orthorhombic Y$_{20}$FeSi$_{11}$ (space group #38) by r2SCAN → volume 24.8 Å³/atom
B3 magnesium telluride, (110) slab by r2SCAN+rVV10 → semilocal electron affinity 3.03 eV, semilocal ionisation energy 6.13 eV
tetragonal Ba$_{2}$CuScO$_{4}$ (space group #123), (101) slab by r2SCAN → ionization energy 3.12 eV
α-Cs2MoO4 (space group Pnma), (011) surface by r2SCAN+rVV10 → surface energy 0.36 J/m2